Simulation summary

Crystal; Symmetry; Case; Theory; Remark; Result
LaSc₅Al₄; P4/mmm, No. 123; -; HISS; -; calculated bandgap energy 0.00 eV
Y₂Mn₄SnSi₃; Amm2, No. 38; -; GGA-PBEsol; -; volume 16.3 A^3/atom
Au4SnSiBi4; Pm; +1.5% biaxial strain in the (001) plane; LDA; -; electronic density of states near the Fermi level (within about 0.2 eV) 0.479 states/eV per atom
Li₆NO₅I; F4̄3m, No. 216; -; SevenNet-l3i5 (machine-learned potential); -; E_f -1.36 eV/atom
MgInGa₄O₈; F4̄3m, No. 216; -; MACE-MPA-0 (machine-learned potential); -; volume 11.5 A^3/atom
Mn₃Fe₂NiAl₆; Cmmm, No. 65; -; r²SCAN; doubtful; volume 12.5 A^3/atom
spinel MgV2O4; Fd-3m; +3% biaxial strain in the (001) plane, other dimensions held; MACE-MPA-0 (machine-learned potential); not the ground state; "total energy per atom referenced to zero strain 20.95 meV atom⁻¹; average in-plane stress (tensile positive) 9.210 GPa"
Li₂CdSnBr₆; R3, No. 146; -; evGW0@r²SCAN; -; calculated bandgap energy 4.21 eV
Sc₂C₃N₆; C2/m, No. 12; -; GGA-PBEsol; -; volume 10.7 A^3/atom
TiVO₄; Pnc2, No. 30; -; GGA-PBEsol; -; volume 9.8 A^3/atom
ordered Ba₂Mg₀.₅Cd₀.₅; P4/mmm, No. 123; -; SCAN+rVV10; -; calculated bandgap energy 0.00 eV
BaAuGe3; I4mm; -; WC; -; volume 22.3 A^3/atom
AuCd-type NbPt; -; uniaxial [001] strain of +1.6%, laterally clamped; HSE; -; "electronic density of states near the Fermi level (within about 0.2 eV) 0.637 states/eV per atom; average Fermi velocity 4.871 10⁵ m/s; total energy per atom referenced to zero strain 5.289 meV atom⁻¹; axial stress under uniaxial loading (tensile positive) 6.227 GPa"
LiThNSe; R3̄m, No. 166; shear strain of +2.25% between the [112̄0] and [11̄00] directions; PBE0-1/3; -; "calculated minimum vertical band gap 4.156 eV; total energy per atom referenced to zero strain 1.394 meV atom⁻¹; shear stress 1.051 GPa"
BaCaMo₂O₈; I4̄, No. 82; -; GGA-PBEsol; doubtful; CBM effective mass 2.23 m_e
SnZn3Se3Te; P3m1; -; r²SCAN+rVV10; -; CBM effective mass 0.83 m_e
Ca₂ZnO₃; P3̄m1, No. 164; -; LDA; without LO-TO splitting; top zone-centre optical mode 535 cm⁻¹
K2Tl3InBr6; C2; +1.5% biaxial strain in the (001) plane, other dimensions held; r²SCAN; -; "lowest Γ-point phonon frequency excluding acoustic modes (imaginary reported as negative) 14.97 cm⁻¹; ε_∞ (isotropic average) 3.777; orientationally averaged refractive index in the long-wavelength limit 1.944"
BaAu; R3̄m, No. 166; -; r²SCAN; -; "basal-plane resistivity due to electron-phonon scattering at room temperature 31.59 μΩ-cm; phonon-limited resistivity along the c axis at room temperature 32.56 μΩ-cm; electron-phonon coupling constant λ 0.187; electronic mean free path ℓ at room temperature 11.34 nm"
Rb₂FCl; R3̄m, No. 166; -; GGA-PBEsol; without LO-TO splitting; top zone-centre optical mode 188 cm⁻¹
CaAgPtGe₂; I4̄m2, No. 119; -; GGA-PBEsol; -; "elastic tensor component C33 149.8 GPa; elastic tensor component C44 34.56 GPa; isotropically averaged Drude plasma energy 5.318 eV; in-plane Drude plasma frequency 4.948 eV; c-axis Drude plasma frequency 5.990 eV; bulk resistivity × MFP, directional mean 12.74 10⁻¹⁶ Ω m²"
PtAg₂Zn₃; P4/mmm, No. 123; -; LDA; -; electronic density of states near the Fermi level (within about 0.2 eV) 0.274 states/eV per atom
In₇NSb₆; R3m, No. 160; -; MS-B86bl; -; calculated bandgap energy 0.00 eV
rock-salt ZnO; -; under uniaxial strain of -1.5% in the [001] direction; PET-MAD-S 1.6 (machine-learned potential); -; "total energy per atom referenced to zero strain 0.983 meV atom⁻¹; axial stress under uniaxial loading (tensile positive) -2.257 GPa"
SnZn₃Te₄; P4̄3m, No. 215; -; r²SCAN; -; E_f -0.32 eV/atom
VMo₂; P3̄m1, No. 164; -; r²SCAN; -; "electronic density of states near the Fermi level (within about 0.2 eV) 0.539 states/eV per atom; average Fermi velocity 6.388 10⁵ m/s; isotropically averaged Drude plasma energy 7.022 eV; in-plane Drude plasma frequency 6.630 eV; c-axis Drude plasma frequency 7.747 eV; bulk resistivity × MFP, directional mean 7.717 10⁻¹⁶ Ω m²"
RbRhTe₂; R3m, No. 160; -; GGA-PBEsol; -; CBM effective mass 0.22 m_e
In₃Al₂P₂Bi₃; R3m, No. 160; -; LDA; -; E_f 0.03 eV/atom
BaIn₂TeSe₃; C2, No. 5; -3% (100) biaxial strain, out-of-plane dimension fixed; LAK; -; calculated bandgap energy 2.23 eV
ZnCd3Te3Se; R3m; -; r²SCAN+D3(BJ); -; reciprocal of the direction-averaged inverse hole effective mass 0.248 m_e
K₂AuBi; Cmcm, No. 63; -; PET-OMAD-S (machine-learned potential); -; "modulus of rigidity (Hill average) 6.74 GPa; E_VRH 17.71 GPa; ν (Hill average) 0.314; v_L (polycrystal) 2.057 km/s; polycrystalline shear wave velocity 1.071 km/s; Θ_D (elastic) 109.9 K"
SrAlF₆; Fm3̄m, No. 225; (001) in-plane biaxial strain of +3.6%; r²SCAN; -; calculated bandgap energy 0.00 eV